Simulation summary

Ga on Hf's site next to Ti on Hf's site in HfZrO4 (space group Pc) (polar orthorhombic phase, Hf and Zr in alternate (001) planes, charge -1, atom: Ti with 7 O at 1.80 to 2.46 Å, part of the defect) was studied in r2SCAN ΔSCF (remark: such values missed their lab check, which had only other elements), where its core-level Ti 2p binding-energy shift (relative to Ti on Hf's site at charge 0) equals -0.37 eV, its initial-state part of the Ti 2p shift (relative to Ti on Hf's site at charge 0) equals -0.48 eV and its final-state (screening) part of the Ti 2p shift (relative to Ti on Hf's site at charge 0) equals 0.11 eV.

Within PBEsol ΔSCF on r2SCAN geometries, substitutional titanium on the silicon site paired with substitutional oxygen on the carbon site in 4H-carborundum (4H polytype, charge +2, on the C site with 4 Si at 1.88 to 1.90 Å and the Si site with 4 C at 1.88 to 1.89 Å, atom: Ti with 3 C at 1.97 to 2.01 Å and 1 O at 2.05 Å, part of the defect) (remark: such values missed their lab check, which had only other elements) is found to have a core-level Ti 2p binding-energy shift (relative to Ti on Si's site at charge 0) of 1.31 eV.